First-principles data

According to HSE06, substitutional Cd on the Mg site (CdMg) (6-fold site) in orthorhombic CaMg4Rh in Pmma, #51 (1 in every 16 substituted) has a substitution energy of -0.07 eV.

According to r2SCAN, a neutral Be-on-Cd antisite in BeCdSSe in P3m1 (36-atom cell) has a mean outward shift of the defect site's first shell of neighbours of -0.289 Å and a largest shift of a host atom of 0.378 Å.

According to HSE12, the (110) surface of BaYPt2 in P4/mmm (5.0 Å film) (remark: doubtful) has a density of states within about 0.2 eV of the Fermi level of 0.348 states/eV per atom.

According to r2SCAN, substitutional Sn on the In site (SnIn) in tetragonal InIr2Zr in I4/mmm, #139 (1 in every 8 substituted) has a density of states within about 0.4 eV of the Fermi level of 0.246 states/eV per atom.